Computed values

| compound | system | theory | remark | O K-edge XANES onset shift (same atom, with defect minus without) [eV] | O K-edge XAS spectral centroid relative to that of the same atom in the absence of the defect [eV] |
|---|---|---|---|---|---|
| amorphous InZnO_x (In/Zn = 1/3) | O atom (of a hydroxyl; neighbours Zn at 1.97 Å (which has 5 O), In at 2.10 Å (6 O); H at 1.011 Å; 1.01 Å from the defect) at interstitial H (charge +1; as a hydroxyl; nearest metals Zn at 2.3 Å, In at 2.5 Å, Zn at 2.7 Å, Zn at 2.7 Å and Zn at 2.8 Å) | r²SCAN with half a core hole | such values missed their lab check; a learned potential made the glass; includes a lasting rearrangement of the glass | 1.36 | 1.74 |
| amorphous 1:2:1 indium-gallium-zinc oxide | O atom (neighbours Zn at 1.98 Å (which has 5 O), Ga at 2.01 Å (5 O), In at 2.18 Å (5 O), In at 2.25 Å (5 O); 2.79 Å from the defect) at an O vacancy (charge +2; the missing O was bonded to 3 In; nearest metals In at 2.3 Å, In at 2.5 Å, In at 2.7 Å, Ga at 3.3 Å and Ga at 3.9 Å) | LAK with a full core hole on r²SCAN geometries | such values missed their lab check; a learned potential made the glass | -0.46 | -0.18 |